Calculated properties

[MACE-MPA-0+D3(BJ) (machine-learned potential)] trigonal BiSbTe3 in #156, +4.5% [11-20] uniaxial strain: average volume per atom = 33 Å^3/atom
[PBEsol] rocksalt aluminum arsenide in #225: E_f = -0.2 eV atom⁻¹; vs lab value: AlAs (F-43m): formation enthalpy = -27.8 kcal/mol (298 K)